Computed values

crystal	space group	theory	shear modulus (Hill average) [GPa]	Young's modulus (Hill average) [GPa]	highest zone-centre vibration of the computed cell [cm⁻¹]	energy of mixing from Cd3HgSe4 and Mg3HgSe4 in the R3m structure [meV/atom]	Poisson's ratio (Hill average)	longitudinal speed of sound in a polycrystal [km/s]
MgCd5Hg2Se8	Cm	PET-OMAD-S (machine-learned potential)	13.73	37.71	274.8	0.601	0.374	3.372